Q: What does r²SCAN give for the Mössbauer signal from 197Au nuclei in Al15AuPt4La5 (I4mm)?
A: The Au quadrupole splitting is 0.12 mm/s, the zz component of the Au electric-field-gradient tensor in its principal axis system is 1.09 ×10²¹ V/m² and the asymmetry parameter of the electric field gradient at Au is 0.00.

Task: estimate the r²SCAN result for the Mössbauer signal from 197Au nuclei in Ga2AuNiSr (P4/nmm).
Answer: Au quadrupole splitting -0.44 mm/s, zz component of the Au electric-field-gradient tensor in its principal axis system -4.19 ×10²¹ V/m² and asymmetry parameter of the electric field gradient at Au 0.00

Task: estimate the r²SCAN result for the Mössbauer signal from 197Au nuclei in Au2Ag3La2 (C2/m).
Answer: Au quadrupole splitting 2.32 mm/s, zz component of the Au electric-field-gradient tensor in its principal axis system 21.7 ×10²¹ V/m² and asymmetry parameter of the electric field gradient at Au 0.23

Task: estimate the r²SCAN result for the 197Au Mössbauer spectrum of Cu4Au4In (I4/m).
Answer: Au quadrupole splitting -0.55 mm/s, zz component of the Au electric-field-gradient tensor in its principal axis system -4.82 ×10²¹ V/m² and asymmetry parameter of the electric field gradient at Au 0.73

Q: What does r²SCAN give for the Mössbauer signal from 193Ir nuclei in In5Ir2Ca (Immm)?
A: The Ir quadrupole splitting is 2.35 mm/s, the zz component of the Ir electric-field-gradient tensor in its principal axis system is 14.6 ×10²¹ V/m² and the asymmetry parameter of the electric field gradient at Ir is 0.50.

Task: estimate the r2SCAN+rVV10 result for the Mössbauer signal from 197Au nuclei in InAu2CuO6 (C2/c).
Answer: Au quadrupole splitting 2.07 mm/s, zz component of the Au electric-field-gradient tensor in its principal axis system 18.8 ×10²¹ V/m² and asymmetry parameter of the electric field gradient at Au 0.48

Task: estimate the r²SCAN result for the Mössbauer signal from 197Au nuclei in AuSc3C2 (P6_3/mmc).
Answer: Au quadrupole splitting 1.85 mm/s, zz component of the Au electric-field-gradient tensor in its principal axis system 17.5 ×10²¹ V/m² and asymmetry parameter of the electric field gradient at Au 0.00

Q: What does r²SCAN give for the 197Au Mössbauer spectrum of CaAu2Ga5 (C2/m)?
A: The Au quadrupole splitting is 1.27 mm/s, the zz component of the Au electric-field-gradient tensor in its principal axis system is 11.7 ×10²¹ V/m² and the asymmetry parameter of the electric field gradient at Au is 0.37.

Task: estimate the r2SCAN+rVV10 result for the Mössbauer signal from 193Ir nuclei in IrTlCl6 (R-3m).
Answer: Ir quadrupole splitting 2.42 mm/s, zz component of the Ir electric-field-gradient tensor in its principal axis system 15.7 ×10²¹ V/m² and asymmetry parameter of the electric field gradient at Ir 0.00

Task: estimate the r²SCAN result for the Mössbauer signal from 193Ir nuclei in Sn4Pd3IrLa2 (P-4m2).
Answer: Ir quadrupole splitting -1.48 mm/s, zz component of the Ir electric-field-gradient tensor in its principal axis system -9.61 ×10²¹ V/m² and asymmetry parameter of the electric field gradient at Ir 0.00

Task: estimate the r²SCAN result for the Mössbauer signal from 193Ir nuclei in InIrLa4 (C2/c).
Answer: Ir quadrupole splitting 6.30 mm/s, zz component of the Ir electric-field-gradient tensor in its principal axis system 40.5 ×10²¹ V/m² and asymmetry parameter of the electric field gradient at Ir 0.24

Task: estimate the r²SCAN result for the Mössbauer signal from 193Ir nuclei in IrCuTeO6 (C2/c).
Answer: Ir quadrupole splitting 2.35 mm/s, zz component of the Ir electric-field-gradient tensor in its principal axis system 15.1 ×10²¹ V/m² and asymmetry parameter of the electric field gradient at Ir 0.18

Task: estimate the r²SCAN result for the Mössbauer signal from 197Au nuclei in Au2IrBa6 (Pnnm).
Answer: Au quadrupole splitting 0.59 mm/s, zz component of the Au electric-field-gradient tensor in its principal axis system 5.58 ×10²¹ V/m² and asymmetry parameter of the electric field gradient at Au 0.02

Task: estimate the r²SCAN result for the 193Ir Mössbauer spectrum of MnRuIrAl (F-43m).
Answer: Ir quadrupole splitting 0.26 mm/s, zz component of the Ir electric-field-gradient tensor in its principal axis system 1.72 ×10²¹ V/m² and asymmetry parameter of the electric field gradient at Ir 0.00

Task: estimate the r²SCAN result for the Mössbauer signal from 197Au nuclei in Al2Au2Ba3 (Immm).
Answer: Au quadrupole splitting -3.53 mm/s, zz component of the Au electric-field-gradient tensor in its principal axis system -32.5 ×10²¹ V/m² and asymmetry parameter of the electric field gradient at Au 0.38

Q: What does r²SCAN give for the 193Ir Mössbauer spectrum of La3Ir2CuIn3 (P-62m)?
A: The Ir quadrupole splitting is 4.72 mm/s, the zz component of the Ir electric-field-gradient tensor in its principal axis system is 30.6 ×10²¹ V/m² and the asymmetry parameter of the electric field gradient at Ir is 0.00.